First-principles data

Crystal  Symmetry  Case  Method  Remark  Result  lab value
cubic perovskite KNiF3  Pm-3m  -  PBE+U  not the ground state  largest local spin magnetic moment μ_spin 1.795 Bohr magnetons  ordered moment 2.2 μB (cubic, for Ni, 4.2 K)
Co2NiSi6  I4/mmm  -  DFT-r2SCAN  doubtful: it includes the strain energy of another functional's geometry  ΔH_f -0.42 eV/atom  -
t-HfO2  -  -  MS2  doubtful: it includes the strain energy of another functional's geometry  ΔH_f -3.48 eV/atom  HfO2 (phase not stated): formation enthalpy -1147.7 kJ/mol
CdHgZnSe3  P3m1  (11-20) surface plane, 8.4 Å thick film  PW91  -  electron affinity χ 4.42 eV  -
HfVS4  P2/m  -  PBE+D3(BJ)  -  magnetic moment 0.17 μB per atom  -
bcc Fe  Im-3m  (110) surface, 7.9 Å film  DFT-PBEsol  -  specific surface energy 2.91 J m⁻²  Fe (δ, Im-3m): mean surface energy 2.08 J/m² (solid at melting point)
Ba3SrBi2  Immm  (100) surface plane, 5.3 Å thick film  DFT-PBEsol  -  specific surface energy 0.52 J m⁻²  -
TiPdZn2  P4/mmm  (110) surface plane, 4.2 Å thick film  DFT-PBEsol  -  work function φ 4.48 eV  -
RuPtGeSi  P21  (001) surface plane, 14.8 Å thick film  DFT-r2SCAN  -  average nearest-neighbour interatomic distance 2.373 Å; slab thickness between the outermost nuclei 14.55 Å; shortest nearest-neighbor distance 2.300 Å  -
TiMoN  Imma  (100) surface, 8.3 Å film  DFT-PBEsol  -  average nearest-neighbour interatomic distance 2.010 Å; slab thickness between the outermost nuclei 6.476 Å; shortest nearest-neighbor distance 1.923 Å  -
InGaSe2  R3m  neutral In vacancy, 28-atom cell  PBE+D3(BJ)  -  mean outward relaxation of the nearest neighbours around the defect -0.087 Å; maximum host-atom displacement 0.635 Å  -
HfNb3O8  R-3m  neutral Nb-site vacancy (V_Nb) (site 2 of 2), vs. pure elements, 36 atoms/cell  MACE-MPA-0 (machine-learned potential)  -  E_f 0.25 eV  -